DFT results

* C (space group No. 227), 1/6[11-2](111) slip, glide set, 2% biaxial tensile strain in the slip plane: DFT-r2SCAN (remark: not checked against measurements) γ_usf with in-plane atomic positions held fixed and relaxation along the plane normal 5238 mJ/m², u_max/u_slip on the γ-line, with relaxation only perpendicular to the slip plane 0.5, maximum restoring stress, relaxation along the plane normal only 121.82 GPa, generalised stacking fault energy at complete slip, with relaxation restricted to the normal direction 410 mJ/m²
* Al3Ti (space group No. 139), shear displacement by [1-10] across the (112) plane, interplanar spacing 2.29 Å at the slip plane: PBEsol on r2SCAN geometries (remark: not checked against measurements) γ_usf with in-plane atomic positions held fixed and relaxation along the plane normal 893 mJ/m²
* GaP (space group No. 186), 1/3[-12-10](10-10) slip, interplanar spacing 2.22 Å at the slip plane: PBEsol on r2SCAN geometries (remark: not checked against measurements) γ_us (normal and lateral relaxation) 1289 mJ/m²
* Al2Cu (space group No. 140), 1/2[1-11](121) slip, interplanar spacing 1.17 Å at the slip plane: DFT-r2SCAN (remark: not checked against measurements) γ_us (normal and lateral relaxation) 893 mJ/m², fraction of the full slip at which the generalized stacking fault energy peaks, also relaxed laterally 0.29
* CdTe (space group No. 216), 1/2[1-10](111) slip, shuffle set, p = 10×10²⁰ cm⁻³: PBEsol on r2SCAN geometries (remark: not checked against measurements) γ_us (normal and lateral relaxation) 377 mJ/m²
* V (space group No. 229), shear displacement by [001] across the (100) plane: LDA on r2SCAN geometries (remark: not checked against measurements) γ_usf with in-plane atomic positions held fixed and relaxation along the plane normal 2166 mJ/m²
* Cd (space group No. 194), 1/3[1-100](0001) slip: DFT-r2SCAN (remark: not checked against measurements) γ_usf with in-plane atomic positions held fixed and relaxation along the plane normal 69.7 mJ/m², u_max/u_slip on the γ-line, with relaxation only perpendicular to the slip plane 0.68, maximum restoring stress, relaxation along the plane normal only 1.15 GPa, generalised stacking fault energy at complete slip, with relaxation restricted to the normal direction 65.0 mJ/m²
* AlN (space group No. 186), 1/3[-12-10](10-10) slip, slip between atomic layers 1.78 Å apart, 2% in-plane biaxial tension: HSE06 on r2SCAN geometries (remark: not checked against measurements) γ_usf with in-plane atomic positions held fixed and relaxation along the plane normal 2995 mJ/m²
* InP (space group F-43m), slip by 1/2[1-10] on (111), in the shuffle set, under 3% compressive strain along the plane's normal, counting the work against that constant stress: LDA on r2SCAN geometries (remark: not checked against measurements) γ_us (normal and lateral relaxation) 746 mJ/m²
* Al (space group No. 225), 1/2[1-10](110) slip: LDA on r2SCAN geometries (remark: not checked against measurements) γ_usf with in-plane atomic positions held fixed and relaxation along the plane normal 492 mJ/m²
* GaAs (space group F-43m), slip by 1/2[1-10] on (111), in the shuffle set, with 10×10²⁰ free holes per cm³: DFT-r2SCAN (remark: not checked against measurements) γ_usf with in-plane atomic positions held fixed and relaxation along the plane normal 1300 mJ/m², u_max/u_slip on the γ-line, with relaxation only perpendicular to the slip plane 0.5, maximum restoring stress, relaxation along the plane normal only 10.95 GPa
* Ru (space group No. 194), 1/3[-1-123](11-22) slip: LDA on r2SCAN geometries (remark: not checked against measurements) γ_us (normal and lateral relaxation) 2433 mJ/m²